Calculated properties

DFT-r2SCAN gives cubic YRuGa3 in Pm-3m (r2SCAN-relaxed structure) an average carrier speed at the Fermi level of 5.06 ×10⁵ m/s.

DFT-r2SCAN gives orthorhombic Lu2Au in Pnma (structure optimized with r2SCAN, axes chosen so that c > a > b) an average carrier speed at the Fermi level of 3.40 ×10⁵ m/s.